Simulation summary

| compound | space group | case | method | remark | result | experiment |
|---|---|---|---|---|---|---|
| orthorhombic RbPbI2Br | Pmmm, #47 | at 1.5 GPa, starting from Pmmm | HSE06@PBE | - | theoretical direct gap E_g,dir 2.733 eV | - |
| monoclinic Sc2Y2Al3N7 | Cm, #8 | - | DFT (PBEsol) | - | ΔH_f -1.52 eV atom⁻¹ | - |
| PdNi | Pmmn | - | EAM (force field) | - | bulk modulus B_0 158 GPa | - |
| tetragonal CaZn2Ga2 | P4/nmm, #129 | - | SevenNet-l3i5 (machine-learned potential) | - | ΔH_f -0.35 eV atom⁻¹ | - |
| orthorhombic ScB2N3 | Amm2, #38 | - | GLLB-SC | - | theoretical direct gap E_g,dir 1.767 eV | - |
| cubic Cs2AgAsCl6 | Fm-3m, #225 | using the Cs2AgSbCl6 cell parameters | hybrid DFT (HSE06) | - | theoretical direct gap E_g,dir 3.218 eV | - |
| monoclinic ZnTa2O6 (zinc tantalate) | C2/m, #12 | 15 GPa | DFT (PBEsol) | - | a-axis length 9.508 Å; b-axis lattice constant 3.680 Å; length of lattice vector c 6.206 Å; density 8.792 g/cm³; nearest-neighbor distance averaged over all atoms 1.859 Å; minimum distance from Zn to its nearest neighbors 1.862 Å | - |
| trigonal La2YAlO6 | P3m1, #156 | - | DFT (PBEsol) | - | ΔH_f -3.14 eV atom⁻¹ | - |
| geikielite (magnesium metatitanate) | - | 6 GPa | DFT (PBEsol) | - | relative volume change -3.222 % | - |
| GeCrTe3 | - | two-dimensional structure, biaxial in-plane strain ε = +1.6% | DFT (LDA) | - | ionisation energy 5.26 eV | - |
| tetragonal CsRbSn2Br6 | P4/mmm, #123 | - | DFT (PBE) | - | average volume per atom 41.0 Å³/atom | - |
| LiCuInGaO4 | P3m1 | - | DFT (PBE) | - | average volume per atom 12.7 Å³/atom | - |
| hexagonal Pt4GeSi | P-6m2, #187 | 2.5 GPa | DFT (PBEsol) | - | average volume per atom 14.8 Å³/atom | - |
| rhombohedral InAlAsSb | R3m, #160 | - | AM05 | doubtful: the gap is so narrow that the bands may be crossed or inverted | theoretical direct gap E_g,dir 0.047 eV | - |
| Mg6TeSeO12 | R-3 | - | DFT (r2SCAN) | - | average volume per atom 10.6 Å³/atom | - |
| Cr2HfAlN4 | P2/m | - | revPBE | doubtful: it includes the strain energy of another functional's geometry | ΔH_f -0.96 eV atom⁻¹ | - |
| trigonal Cd4S3Se | P3m1, #156 | - | PBE+D3 | - | electron effective mass 0.11 m0 | - |
| WSeS | - | sheet | DFT (PBE) | doubtful | electron affinity (EA) 3.32 eV | - |
| tetragonal MgHgS2 | P-4m2, #115 | - | PET-OMat-S (machine-learned potential) | - | ΔH_f -0.77 eV atom⁻¹ | - |
| hexagonal WMoTe4 | P-6m2, #187 | +1.6% strain applied along the [1-100] axis | GW (G0W0 from PBE) | doubtful | theoretical band gap 1.48 eV | - |
| rhombohedral SiGe | R3m, #160 | (0001) biaxial strain, ε_∥ = +1%, ε_⊥ = 0 | DFT (PBEsol) | - | theoretical band gap 0.29 eV | Si0.5Ge0.5 (alloy, amorphous): optical gap = 1.43 eV (film, hydrogenated a-Si,Ge:H, about 50 at.% Ge, magnetron sputtered, Tauc plot) |
| hexagonal LaFe5 | P6/mmm, #191 | - | DFT (LDA) | - | magnetic moment per atom 1.85 μB per atom | - |
| monoclinic CoNiF4 | P2_1/c, #14 | - | DFT (PBEsol) | - | a-axis length 5.567 Å; b-axis lattice constant 4.641 Å; length of lattice vector c 5.574 Å; density 4.836 g/cm³; nearest-neighbor distance averaged over all atoms 1.986 Å; interaxial angle β in the conventional cell 112.6 deg | - |
| CoAg | Pm-3m | - | DFT (LDA) | - | magnetic moment per atom 0.88 μB per atom | - |